When a Se-on-O substitution (SeO) in monoclinic zirconia in No. 14 (oxygen site having 3 zirconium neighbours, mean distance 2.09 Å, excess of spin-up over spin-down worth 1 μB at charge +3 and 0 μB at charge +2) is calculated with DD-r²SCAN (remark: it has rearranged away from the named sites; one charge is never the lowest (negative U)), the triple donor level (3+/2+) above E$_{v}$ is 1.71 eV and the triple donor level (3+/2+) below E$_{c}$ is 4.30 eV.

We ran TASK on r²SCAN geometries on cubic ZnS (F-43m) doped with In on 6.25% of the Zn sites (1.6×10²¹ cm⁻³) (periodic charge-neutral doping, pristine r2SCAN lattice constants, SOC not included) (remark: not checked against measurements; the conduction band edge is ill-defined) and found that its change in energy on doping of the lowest component of the split majority-spin conduction band edge is -1.180 eV, its majority-spin spectral weight of the lowest CBM sublevel is 38 %, its change in energy on doping of the second-lowest component of the split majority-spin conduction band edge is 0.321 eV and its percentage spectral weight of the second-lowest split CBM level, majority-spin channel is 60 %.

We ran transition-state theory with Eckart tunneling on ωB97M-V//ωB97X-D3(BJ) (ωB97X-V for some structures) on the reaction of WH$_{2}$(O)Cl$_{2}$ with H$_{2}$ to form WH$_{3}$(O)Cl and HCl in the gas phase (remark: this method missed its lab check on rates) and found that its log10 of the high-pressure-limit rate constant (cm³ molecule⁻¹ s⁻¹) at 100 °C is -27.7, its log10 of the high-pressure-limit rate constant (cm³ molecule⁻¹ s⁻¹) at 200 °C is -24.4, its log10 of the high-pressure-limit rate constant (cm³ molecule⁻¹ s⁻¹) at 300 °C is -22.2 and its log10 of the high-pressure-limit rate constant (cm³ molecule⁻¹ s⁻¹) at 400 °C is -20.7.

When interstitial H (charge +1; 5.6 Å into the Al0.25Ga0.75As from the interface; nearest its centre are H at 0.0 Å, As at 1.5 Å and Ga at 1.9 Å) in a stack of coherently strained Al$_{0.25}$Ga$_{0.75}$As on GaAs(001) is calculated with PBEsol on HSE06 geometries (remark: atoms' shifts narrowly missed their lab check; one small model of the interface; the alloy is an ordered stand-in), the defect-induced As 3d core-level binding-energy shift without final-state effects, for an individual atom 3.3 Å from the defect centre is 0.36 eV, the defect-induced As 3d XPS binding energy shift in the initial-state approximation, averaged over 6 atoms located 4.2 Å from the center of the defect is 0.22 eV, the defect-induced Ga 2p core-level binding-energy shift without final-state effects, for an individual atom 4.2 Å from the defect centre is 0.24 eV and the defect-induced Al 2p core-level binding-energy shift without final-state effects, for an individual atom 4.2 Å from the defect centre is 0.24 eV.

When the band of the antisymmetric N-C stretch of CH3 bonded to N (mixed with the rock of CH3 bonded to N; one mode per cell) at the reacting site before the step NMe2* → MeN=CH2* + H* (earlier: NMe2 is adsorbed alone) on clean Mo(110) (cell area 1.1 nm²) is calculated with r²SCAN+rVV10 (remark: such values missed their lab check in r2SCAN+rVV10), the ω$_{harm}$ is 1104 1/cm.

When an In atom (neighbours O at 2.08, 2.11, 2.13, 2.25, 2.31 and 2.35 Å; nearest metal Ga at 3.00 Å; 6.2 Å from the defect) at an O vacancy holding one H (charge 0; as H on metal; the missing O was bonded to 1 In, 2 Ga and 1 Zn; nearest metals Ga at 1.8 Å, Ga at 2.2 Å, In at 2.4 Å, Zn at 2.9 Å and Ga at 3.6 Å) in amorphous In-Ga-Zn oxide (In:Ga:Zn = 2:3:1) is calculated with r2SCAN (remark: a learned potential made the glass; it may ionize in a larger cell; this form is never the stable one in HSE06), the l = 0 component of the spin population in the atom's PAW augmentation sphere is 0.004 electrons, the l = 1 projected spin population in the atom's PAW augmentation sphere is 0.001 electrons and the d-projected spin population within the atomic PAW sphere is 0.000 electrons.

We ran r2SCAN on CoAl in Pm-3m (in uniaxial strain normal to (110), lateral lattice held) (remark: run without spin, though a magnetic state lies lower at the highest stress; past the first instability in r2SCAN) and found that its interatomic distance of the most elongated Co-Al neighbor pair at 15% strain in tension is 2.692 Å, its interatomic distance of the most elongated Co-Al neighbor pair at 18% strain in tension is 2.743 Å, its interatomic distance of the most elongated Co-Al neighbor pair at 21% strain in tension is 2.794 Å, its interatomic distance of the most elongated Co-Al neighbor pair at 24% strain in tension is 2.846 Å, its interatomic distance of the most elongated Co-Al neighbor pair at 27% strain in tension is 2.898 Å and its interatomic distance of the most elongated Co-Al neighbor pair at 30% strain in tension is 2.951 Å.

When TiBr$_{2}$* → TiBr* + Br* on the Si/Ti-terminated C54-TiSi$_{2}$(131) surface (lattice parameters a < b < c) is calculated with rev-vdW-DF2 (remark: this method puts whole depositions too far uphill), the reaction energy for separately adsorbed reactants and products is 0.76 eV.

When the reaction CH3CHNCH3* → CH3CNCH3* + H* on Al-terminated Ni2Al3(10-11) is calculated with harmonic transition-state theory on RPBE//rev-vdW-DF2, the 200 °C forward rate constant, log10(k/s⁻¹) is 9.3, the 300 °C forward rate constant, log10(k/s⁻¹) is 10.0, the 400 °C forward rate constant, log10(k/s⁻¹) is 10.6, the log₁₀(k_−1/s⁻¹), reverse step, per site with θ = 1 for each reacting adsorbate, T = 300 °C is 10.7 and the base-10 logarithm of the reactive sticking coefficient at 300 °C is 0.0.

When SiH$_{3}$CH$_{3}$* → CH$_{3}$* + SiH$_{3}$* on silicon-terminated tetragonal MoSi$_{2}$(112) with 16.9 preadsorbed Si atoms/nm² (surface cell area 1.24 nm²) is calculated with optB88-vdW//rev-vdW-DF2 (remark: the same calculation in rev-vdW-DF2 missed its lab check on clean surfaces' barriers; the layer has a lower arrangement that the search missed; the surface itself rearranges; counts from the reactant's rearranged layer; the top may be too high, as its layer is in a higher form than the reactant's), the E$_{TS}$ − E(gas-phase reactant) is 1.13 eV.

We ran BEEF-vdW on rev-vdW-DF2 geometries on an ordered monolayer of the alkene C8H8 (C-H* + R-CH=CH2 → C-CH2CH2R*, R = phenyl) on diamond(111) fully terminated by H, one H per top-layer C atom (molecules packed at 5.21 per nm², 2 to a cell) (remark: this kind of calculation missed its lab check; such changes were mostly too negative) and found that its coating-induced work function change Δφ from the vacuum level shift under flat-band conditions is -0.29 eV.

When the band of the Si-Si stretch of SiH2 bonded to two Si (mixed with the Si-Si stretch of SiH3 bonded to Si; one mode per cell) at the reacting site after the step Si2H6(g) → Si2H5* + H* (at an adatom and the nearest rest atom (bare Si and bare Si)) on clean Si(111)(2×2) with adatoms (cell area 1.5 nm²) is calculated with rev-vdW-DF2 (remark: the product may have lower forms), the ω$_{harm}$ is 453 1/cm.